| Formula | Space group | Functional | Calculated bandgap energy [eV] | expt. |
|---|---|---|---|---|
| Cs$_{5}$Zr$_{2}$Br$_{2}$F$_{11}$ | C2/m, monoclinic | r2SCAN | 4.4 | - |
| orthorhombic cesium calcium iodide | Pnma, orthorhombic | HSE06 | 5.1 | - |
| Ba$_{2}$Sn | Pnma, orthorhombic | r2SCAN | 0.2 | - |
| CaS2O7 | P21 | HSE06 | 7.7 | - |
| K3BiF6 | R3 | HSE06 | 6.3 | - |
| MgAl$_{2}$GeO$_{6}$ | R3, rhombohedral | r2SCAN | 5.3 | - |
| NaScS$_{2}$ | Fd$\bar{3}$m, cubic | HSE06 | 2.6 | - |
| RbZn2P3 | Imm2 | HSE06 | 0.0 | - |
| calcium indium sulfide | P$\bar{3}$m1, trigonal | DD-r²SCANH with spin-orbit coupling | 2.1 | CaIn2S4 (Fd-3m): optical gap 2.03 eV (powder, direct, hydrothermal microspheres, UV-Vis DRS Tauc plot) |
| TlSb$_{4}$F$_{13}$ | I$\bar{4}$, tetragonal | r2SCAN | 5.2 | - |
| CsAuHg | Cmcm, orthorhombic | HSE06 | 0.2 | - |
| Li$_{3}$ZnGe | R3m, rhombohedral | r2SCAN | 0.0 | - |
| BaP$_{4}$ | I$\bar{4}$m2, tetragonal | HSE06 | 0.8 | - |
| Rb$_{5}$Sc$_{3}$Sb$_{2}$Se$_{10}$ | C2/m, monoclinic | r²SCAN+rVV10 | 1.6 | - |
| NaSn$_{3}$SbTe$_{5}$ | R3m, rhombohedral | HSE06 | 0.3 | - |
| Rb$_{2}$AuScCl$_{6}$ | Fm$\bar{3}$m, cubic | HSE06 | 3.4 | - |
| Tl$_{5}$Pd$_{2}$F$_{13}$ | I4/mmm, tetragonal | HSE06 | 2.5 | - |
| MgPd$_{2}$Sn | Fm$\bar{3}$m, cubic | PBE | 0.0 | - |
| NaMoO2 | C2/m | r2SCAN | 1.1 | - |
| PbF$_{3}$ | P4$_{2}$/mcm, tetragonal | HSE06 | 3.2 | - |
| Li$_{5}$Ga$_{2}$Al$_{3}$O$_{10}$ | R3m, rhombohedral | HSE06 | 6.3 | - |
| K$_{3}$NbS$_{4}$ | I$\bar{4}$3m, cubic | HSE06 | 3.1 | - |
| LaRhP | P6$_{3}$/mmc, hexagonal | PBEsol | 0.0 | LaRhP (phase not stated): band gap 0 eV (a metal, no gap) |
| KTl2GaF6 | R-3 | HSE06 | 5.8 | - |